CaZnTe2 in P-31m was studied in r2SCAN (remark: doubtful: the cell and its end members may not have kept one structure), where its enthalpy of mixing ΔH_mix from the P63/mmc end members CaTe and ZnTe equals 87.20 meV/atom.
Within LDA, Ga2BAlN3As in Pm (remark: doubtful: the cell and its end members may not have kept one structure) is found to have an enthalpy of mixing ΔH_mix from the Pm end members Ga3AlN3As and B3AlN3As of -101.0 meV/atom.
Within PET-OMat-S (machine-learned potential), rhombohedral In2GaAl2As5 in R3m, No. 160 (at 1 GPa) (remark: without LO-TO splitting) is found to have a highest phonon wavenumber at q = 0 (without LO–TO splitting) of 362 1/cm.
hexagonal SrCaOTe in P6_3mc, No. 186 was studied in HISS, where its compression modulus equals 43 GPa.
Within PBEsol, cubic YAgSn in F-43m, No. 216 is found to have a computed electronic band gap of 0.00 eV.
rhombohedral Sc2CaSnO6 in R3, No. 146 was studied in r2SCAN, where its computed electronic band gap equals 4.29 eV.
Within HSE06, tetragonal Ni2AuAl in P4/mmm, No. 123 is found to have a cell volume per atom of 12.7 A^3/atom.
tetragonal TiIrAl5 in P4/mmm, No. 123 was studied in r2SCAN, where its lowest zone-center optical phonon frequency (negative if imaginary) equals 147.8 1/cm.
tetragonal AlBAs2 in P-4m2, No. 115 (-0.75% biaxial strain in the (001) plane) was studied in PET-MAD-S 1.6 (machine-learned potential) (remark: without LO-TO splitting), where its highest phonon wavenumber at q = 0 (without LO–TO splitting) equals 648 1/cm.
Ti2CuAs4 in P-4m2 was studied in r2SCAN, where its near-Fermi-level density of states (DOS, window half-width ≈ 0.2 eV) equals 0.323 states/eV per atom.
FePbF6 in R-3 was studied in PBEsol, where its compression modulus equals 36 GPa.
Within HLE17, rhombohedral Mg2Hg2ZnSe5 in R3m, No. 160 is found to have a harmonic average of the effective mass of holes over crystal directions of 0.331 m0.